{"formula": "CH₃NH(ads) → CH₂NH(ads) + H(ads) on the Ru(10-11) surface", "xc": "r2SCAN+rVV10//rev-vdW-DF2", "remark": "not checked against measurements", "energy change of the surface reaction, each species adsorbed on its own [eV]": -0.65}
{"formula": "N on O's site in amorphous In-Zn oxide (In:Zn = 1:1)", "case": "at an O site originally bonded to Zn at 1.93 Å, Zn at 1.95 Å, In at 2.05 Å, Zn at 2.18 Å", "xc": "DD-PBE0", "remark": "a learned potential made the glass; not checked against measurements, and a related check on crystals missed; one site in one model", "ΔE for filling V_O with ½N₂ (q = 0 → -1, EF = E_CBM, negative if favorable) [eV]": 1.18, "ΔE for filling V_O with ½N₂ (q = +2 → -1, EF = E_CBM, negative if favorable) [eV]": 1.01}